unsupported (101) nanosheet comprising 8 cationic layers of orthorhombic Pca21-HfO2, polar axis along c, each face with 3 extra O in peroxide form per 36 Å² surface cell by r2SCAN+rVV10 (remark: not checked against measurements; it may have no barrier to the lower form; only metastable) → effective coordination number in cation layer 7, counted from the positively polarized surface 6.6, effective coordination number in cation layer 8, counted from the positively polarized surface 6.9
Pca2₁ HfO2 with 6.25% Ta on cation sites and 3.12% N on anion sites, no applied stress, one SQS realization with cell contents Hf30Ta2O62N2 by DFT (PBEsol) (remark: not checked against measurements) → Hill average of the bulk modulus, K_H 221 GPa, Hill shear modulus, G_H 114 GPa
clean Cu(111), one impact of a neutral 15 eV Ar atom, launched straight down at a 0 K slab, toward a spot 0.1 Å from the middle of the widest space between top atoms, on a line 1.36 Å from one top Cu and 1.47 Å from a second, depths counted down from the highest host atom, negative values lying above it by r2SCAN molecular dynamics (remark: one trajectory, not a mean) → instantaneous depth of the bombarding particle 65.5 fs into the trajectory -0.85 Å, instantaneous depth of the bombarding particle 88.9 fs into the trajectory -1.44 Å, instantaneous depth of the bombarding particle 110.4 fs into the trajectory -2.10 Å, instantaneous depth of the bombarding particle 130.5 fs into the trajectory -2.75 Å, instantaneous depth of the bombarding particle 150.5 fs into the trajectory -3.40 Å
AlCl3 adsorbed on monolayer WS2 (freestanding), not dissociated, surface concentration 0.72E14 cm-2 by r2SCAN+rVV10 (remark: not checked against measurements) → E_ads (vs. ½ Al2Cl6) 0.00 eV